{"formula": "amorphous SiO2 with 4.1 F per nm²", "case": "N atom (bonded to H, C and N) of intact adsorbed 1,2,4-triazole, coverage 0.69 per nm²", "xc": "PBEsol ΔSCF on r2SCAN+rVV10 geometries", "remark": "its lab check passed, but had no case like this; one small patch, and a learned potential made the glass; the surface is metastable, as it has a lower form", "core-level N 1s binding energy (from the vacuum level of the adsorbate-free surface, calibrated to one measured line) [eV]": 408.50}
{"formula": "bare Al(111)", "case": "N atom (bonded to 2 C and Ti; one of 2 alike) of intact adsorbed Ti(NMe2)4, coverage 0.91 per nm²", "xc": "RPBE ΔSCF on r2SCAN+rVV10 geometries", "remark": "its lab check passed, but had no case like this; partly dissociated, with a bond stretched by over 18%; the hole is probably overscreened in this small cell", "core-level N 1s binding energy (from the Fermi level, calibrated to one measured line) [eV]": 398.35}